First-principles data

Q: What does CCSD(T)//ωB97X-D3(BJ) give for the gas-phase dissociative ionization e⁻ + SbH2(NEt2) → SbH2 + NEt2⁺ (rearranged) + 2 e⁻ (remark: not checked against measurements)?
A: The reaction threshold energy from thermochemistry at 0 K is 7.15 eV.

Task: estimate the CCSD(T)//ωB97X-D3(BJ) result for gas-phase Co(CO)$_{2}$(OH$_{2}$)⁺ production via e⁻ + Co(CO)$_{2}$(NO)(OH$_{2}$) → Co(CO)$_{2}$(OH$_{2}$)⁺ + NO + 2e⁻ (remark: not checked against measurements; a large triples correction).
Answer: reaction threshold energy from thermochemistry at 0 K 8.25 eV

Q: What does r²SCAN-D4//ωB97X-D3(BJ) give for the gas-phase ion-pair formation e⁻ + BCl2(iPr-amd) → BCl(iPr-amd)⁺ + Cl⁻ + e⁻ (iPr-amd: N,N'-diisopropylacetamidinato) (remark: not checked against measurements)?
A: The reaction threshold energy from thermochemistry at 0 K is 6.13 eV.

Q: What does B2GP-PLYP-D3(BJ)//ωB97X-D3(BJ) give for the gas-phase dissociative ionization e⁻ + GeH2(NMe2)2 → GeH2(NMe2) + NMe2⁺ (rearranged) + 2 e⁻ (remark: not checked against measurements)?
A: The reaction threshold energy from thermochemistry at 0 K is 8.76 eV.

Task: estimate the PBE0-D3(BJ)//ωB97X-D3(BJ) result for the gas-phase dissociative electron attachment e⁻ + Sc(OH)(OiPr)2 → Sc(OiPr)2 + OH⁻ (remark: not checked against measurements).
Answer: reaction threshold energy from thermochemistry at 0 K 3.63 eV

Task: estimate the B2GP-PLYP-D3(BJ)//ωB97X-D3(BJ) result for gas-phase Co(OAc)$_{2}$⁺ production via e⁻ + Co(OAc)$_{3}$ → Co(OAc)$_{2}$⁺ + OAc + 2e⁻ (remark: not checked against measurements; an electronic state is unsure).
Answer: reaction threshold energy from thermochemistry at 0 K 10.70 eV

Q: What does r²SCAN-D4//ωB97X-D3(BJ) give for the gas-phase ion-pair formation e⁻ + SnMe3(NiPr2) → SnMe2(NiPr2)⁺ + CH3⁻ + e⁻ (remark: not checked against measurements)?
A: The reaction threshold energy from thermochemistry at 0 K is 8.48 eV.

Q: What does B2GP-PLYP-D3(BJ)//ωB97X-D3(BJ) give for dissociative ionization of gaseous ZrCl$_{3}$(NiPr$_{2}$) into ZrCl$_{2}$(NiPr$_{2}$) + Cl⁺ + 2 e⁻ by electron impact (remark: not checked against measurements)?
A: The reaction threshold energy from thermochemistry at 0 K is 18.07 eV.